Q: What does SevenNet-0 (machine-learned potential) give for Ag1 Au3 C8 K4 (Fmmm, No. 69)?
A: The mean atomic volume is 26 Å³ per atom.